DFT results

hydroxylated bixbyite In2O3(111) surface with a bridging OH density of 3.4 nm⁻², reaction O-H* + Hf(NMe2)4 → O-Hf(NMe2)3* + HNMe2 (first ligand exchange), 1.78 nm² slab cell by RPBE//r²SCAN+rVV10 (remark: not checked against measurements) -> adsorption energy before reaction (negative if bound) 0.46 eV, reaction energy (from the separated reactants to the separated products) 0.35 eV, reaction energy (from the separated reactants to the separated products, at the best site found) -0.43 eV, reaction energy (from the separated reactants to the adsorbed products, before desorption) 0.49 eV, desorption energy of the gaseous product -0.14 eV
the reaction Mo((CH3)3CN)2Cl2(g) + 3/5 N2O(g) → Mo(s) + 8/5 CH3C(CH3)NH(g) + 8/5 CH3CN(g) + 3/10 O2(g) + 2 HCl(g) by optB88-vdW//rev-vdW-DF2 (remark: this method missed its lab check, putting depositions too far uphill) -> electronic reaction energy 4.09 eV, reaction free energy with each gas at 1 bar (200 °C) 0.73 eV, reaction free energy with each gas at 1 bar (300 °C) 0.11 eV, reaction free energy with each gas at 1 bar (400 °C) -0.50 eV
wurtzite Al0.75Sc0.25N doped with 16.7% Y on the cation sites, (0001)-oriented film at -1% biaxial strain, single Al28Sc12Y8N48 special quasirandom structure, monodomain by r²SCAN+rVV10 (remark: not checked against measurements) -> elastic constant C11 268 GPa, elastic constant C12 149 GPa, elastic constant C13 130 GPa, elastic constant C33 209 GPa, elastic constant C44 82 GPa
nitrogen substituting for oxygen in amorphous InGaZnO4 with a low density of 4.75 g/cm³, mean over sites, Fermi level at the conduction band minimum, against ½N2 and ½O2 by DD-PBE0 (remark: a learned potential made the glass; not checked against measurements, and a related check on crystals missed; a single hole may be bound too weakly) -> formation energy (charge 0) 4.64 eV
IrF adsorbed on Ir(211) precovered with 3.7 N per nm², 1.09 nm² cell by rev-vdW-DF2 -> shortest bond from adsorbate Ir to surface Ir 2.58 Å, Ir-F bond length within the adsorbate 1.89 Å
Si in Fd-3m, C on Si's site at the 30° Shockley partial, Burgers vector 1/6⟨112⟩, line along ⟨110⟩, glide plane (111), core structure: glide set, with its core atoms paired along the line, one defect per 15.4 Å of line by r²SCAN (remark: this method missed its lab check) -> binding energy to the dislocation (positive if they attract, charge 0) 0.64 eV
wet-etch step in which HF and H3O⁺ in water jointly break the Ta-O bond of the Ta2O5 cluster model TaO(OH)2-OTaO(OH)2, 3 additional explicit water molecules, 1 M preassociated etchant, incoming ligand binds to the metal first by ωB97M-V/SMD//B3LYP-D4 (remark: this method missed its lab check; includes the metal's uptake of water; the metal may hold too few waters; forms with a further bridge, which can be much lower, were left out) -> Gibbs energy of the reactant complex relative to the separated reactants (25 °C) -95.8 kJ/mol, Gibbs energy of the first transition state relative to the separated reactants (Ta-F forms, 25 °C) -81.4 kJ/mol, Gibbs energy of the first intermediate relative to the separated reactants (with the bond whole and a new group other than water on the metal, 25 °C) -163.7 kJ/mol, Gibbs energy of the second transition state relative to the separated reactants (2 H transfers, 25 °C) -114.0 kJ/mol, Gibbs energy of the second intermediate relative to the separated reactants (with the bond whole and a new group other than water on the metal, 25 °C) -132.8 kJ/mol, Gibbs energy of the third transition state relative to the separated reactants (Ta-O breaks, 25 °C) -92.8 kJ/mol
interstitial O at an asymmetric Σ75 (3 -4 0)/(2 -11 10) GB in fcc Rh, 52.2°, number 20 of 164 candidate sites, most stable first, ranked by a machine-learned force field, solute areal density 0.92 nm⁻² by r²SCAN (remark: not checked against measurements; the solute changed the boundary's structure) -> segregation energy from its most stable site in bulk Rh (negative if bound) -1.26 eV
TiCl* + H* → Ti* + HCl* over the N/Ti-terminated TiN (100) surface by harmonic transition-state theory on rev-vdW-DF2 (remark: this method missed its lab check on barriers; the saddle is only one stage's, and another may be higher; freeing the products takes more than this barrier; DFT didn't follow the whole path; a reactant or product has no intact minimum) -> log10 of the forward rate constant in s⁻¹ (200 °C, per site at unit coverages) -8.1, log10 of the forward rate constant in s⁻¹ (300 °C, per site at unit coverages) -4.2, log10 of the forward rate constant in s⁻¹ (400 °C, per site at unit coverages) -1.5
non-crystalline SiCN hydrogenated to 39 at.% H (cell formula Si36N22C28H54), reaction Si-C + H2 → Si-H + H-C of one molecule with one Si-C bond, attack on one representative Si center with 1 H, 1 N and 2 C neighbors, breaking its 1.85 Å bond to C with 1 H and 3 Si neighbors at 106°, 110° and 116° to that bond by r²SCAN on r²SCAN+rVV10 geometries (remark: not checked against measurements; the glass is a bond-switching model) -> energy of the molecule beside the bond before it reacts (relative to the free gas and the empty glass) -0.01 eV
one sodium atom on an unsupported, defect-free monolayer of 1T-PtS2 by r²SCAN+rVV10 (remark: this method missed its lab check) -> binding energy (at its deepest site, against the free atom, positive if bound) 1.91 eV, energy relative to the free atom (at the transition state for passing through) 2.98 eV, energy relative to bulk Na (at its deepest site) -0.77 eV, energy relative to bulk Na (at the transition state for passing through) 4.11 eV
the gas-phase dissociative ionization e⁻ + CrO2(NH2)2 → CrO(NH2)2 + O⁺ + 2 e⁻ by B2GP-PLYP-D3(BJ)//ωB97X-D3(BJ) (remark: not checked against measurements; the double hybrid and the other functionals disagree; a structure keeps a stray imaginary mode; spin-contaminated) -> thermochemical threshold energy at 0 K 19.95 eV